Li2PdO2 (Immm), neutral Pd vacancy, 45-atom cell by optB88-vdW (remark: doubtful: the moment doesn't fit the electron count, so bands are partly filled on this k-mesh) -> net spin moment of the cell 1.722 μB, largest spin moment on one atom 0.275 μB
WMoSe3Te (P3m1), In substituting for W, 1 in 4 by r2SCAN+rVV10 (remark: doubtful) -> net spin moment of the cell 0.124 μB, largest spin moment on one atom 0.033 μB